Calculated properties

With DD-PBE0 on HSE06 geometries, we obtain for the Sc_Ga–Mn_Ga center in wurtzite GaN (P63mc, No. 186) (charge +1, spin 3/2, about Cs symmetry, nucleus: Ga with 4 N at 1.93 to 1.98 Å, 3.25 Å from the atom with the most spin, mean of 2 alike) a Voronoi atomic spin population ρ of 0.006 electrons. Calculations on the point defect Fe_Si in sinoite (Si2N2O) (μ_tot(q = +1) = 3 μB, μ_tot(q = 0) = 4 μB) with r2SCAN (remark: the spin is unsure; from an extrapolated curve; such values missed their lab check) yield a structural relaxation energy of the q = +1 state from the atomic positions of the q = 0 state of 0.61 eV and a Huang–Rhys factor S for relaxation in charge state +1 from the geometry of charge state 0 of 9.6. With binary-encounter-Bethe (BEB) theory on Hartree-Fock orbitals with an ωB97M-V threshold, we obtain for gaseous SnH3(hmds) (name: (bis(trimethylsilyl)amido)trihydridotin) (remark: not checked against measurements) a total electron-impact ionization cross section at 70 eV of 30.0 Å², a total electron-impact ionization cross section at 100 eV of 28.8 Å², a total electron-impact ionization cross section at 200 eV of 22.3 Å², a total electron-impact ionization cross section at 500 eV of 12.8 Å² and a total electron-impact ionization cross section at 1000 eV of 7.69 Å². With DD-PBE0 on HSE06 geometries, we obtain for Zn on Ga's site next to Zn on Ga's site in beta-Ga2O3 (C2/m) (charge -1, spin 1/2, on the Ga site with 4 O at a mean 1.84 Å and the Ga site with 4 O at a mean 1.84 Å, about Cs symmetry, nucleus: O with 1 Ga at 1.97 Å and 2 Zn at 1.99 Å, with the most spin) an a_iso(¹⁷O) of -63.8 MHz, an A_dip(¹⁷O) (A∥ = A_iso + 2A_dip) of -128 MHz, a ¹⁷O quadrupole coupling constant of -12.8 MHz and a Voronoi atomic spin population ρ of 0.845 electrons.